{"compound": "t-HfO2 (101) slab in vacuum (P42/nmc, 5 cation layers)", "system": "orientation given for a 3.6 × 3.6 × 5.2 Å bulk cell, 1×2 slab cell, adsorbate-free", "method": "r2SCAN+rVV10", "remark": "not checked against measurements; it may have no barrier to the lower form; only metastable", "surface stress σ_s parallel to the 7.13 Å side of the cell (+ tensile, − compressive) [N/m]": 3.43, "surface stress f_⊥ (perpendicular to the 7.13 Å cell edge, positive for tension) [N/m]": 4.88, "magnitude of the shear component of the surface stress along the 7.13 Å axis [N/m]": 0.02}